Crystal  Space group  Theory  Remark  Enthalpy of mixing ΔH_mix from the R3m end members CdS and HgS [meV atom⁻¹]
Cd3HgS4  Pm  hybrid DFT (HSE06)  doubtful: it includes the strain energy of another functional's geometry  0.366